Simulation summary

Q: What does DFT-PBEsol give for orthorhombic In4N2SbAs (space group Pmm2) (superlattice with 1/1 periodicity)?
A: The As–neighbour distance averaged over the 4 closest atoms is 2.592 Å.